First-principles data

DFT-PBEsol gives the palladium nickel germanide Pd2NiGe4 [C2/m] a volume of 16 Å³ per atom.
r2SCAN+SOC gives the (010) surface of HfZr2Ti2N5 [Immm] (8.9 Å film) a work function of 2.2 eV.
OFR2 predicts that Se incorporated on the B sublattice (site 1 of 2) in rhombohedral molybdenum diboride (1-in-16 replacement) (remark: doubtful: it includes the strain energy of another functional's geometry) has a substitution energy of 3.3 eV.
BLYP predicts that the (11-20) surface of PbSe [P63/mmc] (4.2 Å film) has an electron affinity of 3.4 eV. When PbSe (Fm-3m) is measured, the electron affinity is 4.2 eV.
PET-OMat-S (machine-learned potential) gives Al incorporated on the Zn sublattice in intermetallic ScHfRhZn [P4mm] (1-in-8 replacement) a substitution energy of -0.2 eV.
PET-MAD-S 1.6 (machine-learned potential) gives a neutral Zn-site vacancy in intermetallic Mg3Zn2Sn [P4/mmm] (relative to the pure elements, supercell of 54 atoms) a formation energy of 0.2 eV.
DFT-PBEsol gives intermetallic FeIr5(010) [Cm] (4.1 Å thick layer) a work function of 5.1 eV.
DFT-PBEsol gives MgZnPb6S8 [P-1] a hole mass (harmonic mean over directions) of 0.221 m_e.
DFT-PBEsol gives Ta substituting for Ni in Ni3Sn [P63/mmc] (1 in 18) a density of states within about 0.4 eV of the Fermi level of 0.753 states/eV per atom.
r2SCAN+rVV10+SOC gives the (110) surface of ZrAu2Ga [Fm-3m] (9.3 Å film) a work function of 4.8 eV.
DFT-r2SCAN predicts that a (010) slab of TiSi (titanium monosilicide) [Cmmm] (8.3 Å thick layer) has a density of states within about 0.2 eV of the Fermi level of 0.748 states/eV per atom.
DFT-PBEsol gives Zr6N6Te2S [P-31m] a density of states within about 0.4 eV of the Fermi level of 0.081 states/eV per atom, a shear modulus (Hill average) of 75.27 GPa, a Young's modulus (Hill average) of 193.7 GPa, a highest zone-centre vibration of the computed cell of 641.9 cm⁻¹, a Poisson's ratio (Hill average) of 0.286 and a longitudinal speed of sound in a polycrystal of 6.234 km/s.
DFT-r2SCAN predicts that the (10-10) surface of YScPt [P-62m] (6.1 Å film) has a density of states within about 0.2 eV of the Fermi level of 1.432 states/eV per atom.
DFT-r2SCAN gives a neutral Si vacancy (site 3 of 3) in Mn3Fe8Si5 [Pm-3m] (32-atom cell) (remark: doubtful) a mean outward shift of the defect site's first shell of neighbours of -0.019 Å and a largest shift of a host atom of 0.022 Å.
DFT-PBEsol predicts that intermetallic NiSnBi(11-20) [R-3m] (4.2 Å thick layer) has a work function of 4.3 eV.
DFT-PBEsol gives Ba2Ag [I4/mmm] an elastic constant C13 of 9.30 GPa, an elastic constant C33 of 26.92 GPa, an elastic constant C44 of 9.31 GPa, a Poisson's ratio (Hill average) of 0.252, a longitudinal speed of sound in a polycrystal of 2.435 km/s and a transverse speed of sound in a polycrystal of 1.403 km/s.
DFT-r2SCAN predicts that Si incorporated on the Ga sublattice in As2 Ga1 In2 Sb1 [P-3m1] (1-in-4 replacement) has a lattice constant a of 3.948 Å, a lattice constant c of 10.29 Å, a mean distance from the doped site to its 6 nearest neighbours of 2.640 Å and a change in volume per atom of -0.660 %.
WC predicts that BaZnIn3 [I4mm] has a density of states within about 0.4 eV of the Fermi level of 0.369 states/eV per atom.
DFT-r2SCAN predicts that As incorporated on the Si sublattice in C1 Ge8 Si1 [Imm2] (1-in-5 replacement) has a lattice constant a of 3.853 Å, a lattice constant b of 3.852 Å, a lattice constant c of 27.32 Å, a mean distance from the doped site to its 4 nearest neighbours of 2.468 Å and a change in volume per atom of 0.709 %.
DFT-r2SCAN predicts that a neutral Mg-on-Pd antisite in Mg3Y3PtPd2 [P31m] (54-atom cell, from the pure elements) has a formation energy of 2.4 eV.
r2SCAN+SOC predicts that the (100) surface of ZrTiAs [I4/mmm] (5.6 Å film) (remark: doubtful: it includes the strain energy of another functional's geometry) has a surface energy of 2.0 J/m².
PET-OMat-S (machine-learned potential) predicts that the neutral Sr self-interstitial in strontium lanthanum telluride SrLa4Te5 [I4/mmm] (relative to the pure elements, supercell of 30 atoms) has a formation energy of 4.1 eV.
DFT-r2SCAN gives a (10-10) slab of lanthanum silver aluminum germanide La3AgAl3Ge2 [P-62m] (12.6 Å thick layer) a mean distance to the nearest neighbour of 2.819 Å, a distance between the film's outermost nuclei of 11.66 Å and a shortest distance between two atoms of 2.606 Å.
r2SCAN+D3(BJ)-ATM+SOC gives Sr incorporated on the Y sublattice in intermetallic LaYOs4 [F-43m] (1-in-4 replacement) a density of states within about 0.4 eV of the Fermi level of 0.968 states/eV per atom.